crystal & system & method & remark & result \\
\hline
a-InGaZnO (In:Ga:Zn = 2:3:1) & O atom (of a hydroxyl; neighbours In at 2.14 Å (which has 5 O), In at 2.31 Å (6 O), In at 2.38 Å (6 O); H at 0.977 Å; 0.98 Å from the defect) at an O vacancy holding two H (charge +2; as one H on metal and a hydroxyl; the missing O was bonded to 2 In, 1 Ga and 1 Zn; nearest metals Ga at 1.8 Å, In at 2.2 Å, Zn at 2.5 Å, In at 2.5 Å and In at 3.6 Å) & HSE06 ΔSCF on r2SCAN geometries & a learned potential made the glass; without the cell's charged background, about 0.2 eV higher per unit of positive charge & core-level O 1s binding-energy shift (relative to its element's mean in the defect-free film) 1.51 eV \\
MFM capacitor at V = 0 (film: Pca21 ZrO$_{2}$ (001), both electrodes: ZrB$_{2}$ (0001) with B termination) & abrupt single-domain model, 8 cation planes across the film, AlB$_{2}$-type ZrB$_{2}$ lattice-matched to the film by strain, polarization (cubic fluorite reference) pointing toward higher plane numbers & r2SCAN+rVV10 & not checked against measurements & out-of-plane polar cation-anion offset in cation plane 2 0.30 Å; out-of-plane polar cation-anion offset in cation plane 3 0.32 Å; out-of-plane polar cation-anion offset in cation plane 4 0.32 Å; out-of-plane polar cation-anion offset in cation plane 5 0.33 Å; out-of-plane polar cation-anion offset in cation plane 6 0.34 Å; out-of-plane polar cation-anion offset in cation plane 7 0.34 Å \\